Simulation summary

We ran HSE06-D3(BJ)//r2SCAN+rVV10 on the reaction [C2H3O2]* + MoO2Br2 → Br* + [C2H3O2]MoO2Br at a full inhibitor layer of acetic acid (bound by AcOH + NH2* → C2H3O2* + NH3; 4.3 per nm²), less one molecule per cell, on a-Si3N4 with an areal density of 4.3 per nm² for NH2 and 4.3 per nm² for NH (slab cell with a surface area of 1.16 nm²) (remark: not checked against measurements; from a constrained structure, not a true saddle; its edge-sharing tetrahedra may be unusually reactive; one patch of a glass that a learned potential made; the slab has a lower form) and found that its TS energy relative to separated reactants is 0.63 eV and its barrier height measured from the adsorbed state is 2.13 eV.

When the reaction HfCp(NMe2)3 → Hf(C5H5)(NMe2)2* + NMe2* (HfCp(NMe2)3 = (cyclopentadienyl)tris(dimethylamido)hafnium) at a full inhibitor layer of HCOOH (bound by HCOOH → CHO2* + ½ H2; 7.6 per nm²), less one molecule per cell, on bare Ru(0001) slab (slab cell with a surface area of 1.57 nm²) is calculated with optB88-vdW//r2SCAN+rVV10 (remark: not checked against measurements; an unconfirmed saddle; the inhibitors move aside, over an unknown barrier), the TS energy relative to separated reactants is 0.99 eV, the barrier height measured from the adsorbed state is 2.19 eV and the change in transition-state energy due to the inhibitor (inhibited − uninhibited, most favorable site on each) is 2.69 eV.

When the reaction [C6H5N]H* + MoO2Cl2 → [C6H5N]MoO2Cl* + HCl at a full inhibitor layer of aniline (bound by aniline + OH* → C6H6N* + H2O; 3.4 per nm²) on amorphous SiO2 with 4.1 OH per nm² (1.45 nm² cell) is calculated with ωB97M-V//r2SCAN+rVV10 (remark: not checked against measurements; one patch of a glass that a learned potential made; the slab has a lower form), the TS energy relative to separated reactants is 1.10 eV, the barrier height measured from the adsorbed state is 1.72 eV, the ΔE_rxn (separated reactants → adsorbed products) is 0.63 eV and the ΔE_rxn (separated reactants → separated products) is 0.51 eV.

When the reaction Ru(EtCp)2 → C14H17Ru* + H* (by C-H scission; Ru(EtCp)2 = bis(ethylcyclopentadienyl)ruthenium) at a full inhibitor layer of pyridine (bound by pyridine → C5H4N* + ½ H2; 4.7 per nm²), less one molecule per cell, on bare W(110) (1.48 nm² cell) is calculated with rev-vdW-DF2//r2SCAN+rVV10 (remark: not checked against measurements; the inhibitors move aside, over an unknown barrier), the TS energy relative to separated reactants is 0.34 eV, the barrier height measured from the adsorbed state is 1.43 eV, the change in transition-state energy due to the inhibitor (inhibited − uninhibited, most favorable site on each) is 3.80 eV and the ΔE_rxn (separated reactants → adsorbed products) is -0.34 eV.

When the reaction O-[C3H7Cl2Si]* + MoCl5 → O-MoCl4* + [C3H7Cl2Si]Cl at a full inhibitor layer of trichloro(propyl)silane (bound by Si(nPr)Cl3 + H* → SiC3H7Cl2* + HCl; 2.7 per nm²) on amorphous Al2O3 with 7.2 OH per nm² (1.11 nm² cell) is calculated with r2SCAN+rVV10 (remark: not checked against measurements; one patch of a glass that a learned potential made; the slab has a lower form), the TS energy relative to separated reactants is 0.80 eV, the barrier height measured from the adsorbed state is 1.63 eV, the ΔE_rxn (separated reactants → adsorbed products) is -0.28 eV and the ΔE_rxn (separated reactants → separated products) is -0.15 eV.

We ran rev-vdW-DF2//r2SCAN+rVV10 on the reaction [C4H9S]* + Hf(MeCp)2Me2 → Me* + [C4H9S]Hf(MeCp)2Me (Hf(MeCp)2Me2 = dimethylbis(methylcyclopentadienyl)hafnium) at a full inhibitor layer of butanethiol (bound by BuSH + OH* → C4H9S* + H2O; 3.3 per nm²) on amorphous HfO2 with 6.7 OH per 100 Å² of surface (slab cell with a surface area of 1.19 nm²) (remark: not checked against measurements; an unconfirmed saddle; one patch of a glass that a learned potential made) and found that its TS energy relative to separated reactants is 0.77 eV and its barrier height measured from the adsorbed state is 1.50 eV.

We ran r2SCAN+rVV10 on the reaction [C2H3O2]* + HfI4 → I* + [C2H3O2]HfI3* at a full inhibitor layer of acetic acid (bound by AcOH → C2H3O2* + ½ H2; 6.7 per nm²) on bare Cu(111) slab (slab cell with a surface area of 1.48 nm²) (remark: not checked against measurements; the top may be a constrained point on the way into the layer) and found that its TS energy relative to separated reactants is -0.29 eV and its barrier height measured from the adsorbed state is 0.15 eV.

We ran rev-vdW-DF2//r2SCAN+rVV10 on the reaction [C5H7O2]* + Ru(C6H6)(chd) → [C5H7O2]Ru(C6H6)* + chd (Ru(C6H6)(chd) = (benzene)(1,3-cyclohexadiene)ruthenium) at a full inhibitor layer of acetylacetone (enol) (bound by Hacac → C5H7O2* + ½ H2; 3.4 per nm²), less one molecule per cell, on clean (100) surface of TiN (slab cell with a surface area of 1.78 nm²) (remark: not checked against measurements; a higher saddle may lie on the way; from a constrained structure, not a true saddle) and found that its TS energy relative to separated reactants is 2.70 eV.